DFT results

Task: estimate the LAK on r2SCAN geometries result for Sb-doped ZnSe (F-43m, 6.9×10²⁰ cm⁻³, 3.12% of Se sites substituted) (non-SOC calculation, ordered array of charge-neutral dopants, undoped r2SCAN cell parameters, dopant point group -43m) (remark: not checked against measurements; another form is close in energy, and other methods may prefer it; its carriers are neither clearly free nor bound; the valence band edge is ill-defined).
Answer: theoretical average minority-spin Sb p-level energy in the gap above the valence-band edge 0.39 eV, theoretical bottom of the minority-spin Sb p level in the gap above the valence band edge 0.21 eV, theoretical upper band edge of the in-gap Sb p level (minority spin) above the VB edge 0.52 eV, minority-spin in-gap Sb p level occupation 68 % and on-site Sb contribution to the minority-channel Sb p state in the forbidden gap 39 %